HgTe2O5 (P21); r2SCAN+rVV10; exfoliation energy 29.4 meV/Å²
Ca(OH)F (P21/m); PBE0; energy of formation -2.74 eV per atom
TiB2O5 (Pnna, orthorhombic); r2SCAN+rVV10; net moment 0.00 μB per atom
Ru2SrSi2 (I4/mmm, tetragonal); PBEsol with the coupling to phonons; Sommerfeld coefficient γ 5.73 mJ/(mol K²)
sodium zirconium oxide (C2/m, monoclinic); r2SCAN+rVV10; density 4.18 g/cm³; energy above competing phases -173 meV/atom; cohesive energy 5.65 eV/atom [measured: Na2ZrO3 (C2/c): density 4 g/cm³]
Li2MgSnTe4 (Pmn21); r2SCAN+rVV10; energy of formation -0.76 eV per atom
SrPdGe3 (I4mm); GGA-PBEsol; logarithmic mean energy of the phonons that couple 13.4 meV; London penetration depth without defects 46 nm; coherence length without defects 1399 nm; product of λ and the phonons' mean square energy 116 meV²
Sn2Cs2O3 (C2/c, monoclinic); r2SCAN+rVV10; hole mass in the heaviest direction 0.40 mₑ; holes' distance to the next band at their edge 0.76 eV; electrons' least distance to the next band, among the states near their edge 0.32 eV; holes' least distance to the next band, among the states near their edge 0.64 eV; mean mass of the heavier carrier 0.35 mₑ
praseodymium cobaltate (R-3c, rhombohedral); GGA-PBEsol; mean linear thermal expansion at 300 K in the full quasi-harmonic approximation by PBEsol 10.9 10⁻⁶/K; share of the positive part of the expansion at 300 K that modes with a negative Grüneisen parameter cancel, by PBEsol 0.0 %
ReRhAs2Te2 (P-1, triclinic); HSE06 hybrid DFT; calculated band gap 0.32 eV
IrTi6Sb (Pm-3, cubic); r2SCAN meta-GGA; phonon-limited resistivity at 300 K along the best direction in r2SCAN 161.26 μΩ cm
CaAs (Fm-3m, cubic); r2SCAN meta-GGA; density 3.53 g/cm³; cohesive energy 3.39 eV/atom; states at Fermi level 1.449 per eV per atom
MoV4O13 (Pm, monoclinic), no spin; r2SCAN meta-GGA; density 3.58 g/cm³; cohesive energy 5.77 eV/atom
SnMgNa2S4 (P2/m, monoclinic); the Wannier-Mott model (on r2SCAN's masses and permittivity) (remark: by the Wannier-Mott model); calculated binding energy of the exciton that the optical gap counts 0.10 eV
LiRhN (P-6m2); GGA-PBEsol; net moment 0.00 μB per atom
BaCuSi2As3 (P21/m); r2SCAN+rVV10; density-of-states mass of the electrons 0.28 mₑ; electron mass in the lightest direction 0.19 mₑ; electron mass in the heaviest direction 0.50 mₑ; electrons' distance to the next band at their edge 0.72 eV; density-of-states mass of the holes 1.24 mₑ; hole mass in the lightest direction 0.31 mₑ